formula  case  functional  remark  core-level Ta 4f7/2 binding-energy shift (relative to the substrate's own line) [eV]
bare, distorted (100) surface of cubic TaN  surface Ta atom (bonded to 4 N, and to O of the adsorbate; 0.1 Å below the adsorbate-free surface's top heavy atom) beside adsorbed atomic O, adsorbed at a surface density of 0.65 × 10¹⁴ per cm²  RPBE ΔSCF on r2SCAN+rVV10 geometries  its lab check passed, but had no case like this; the thin slab distorts; the surface is metastable, as it has a lower form; a lower magnetic state wasn't used; the slab is probably too thin, so it may be 0.4 eV off; a bond of the surface opens  0.02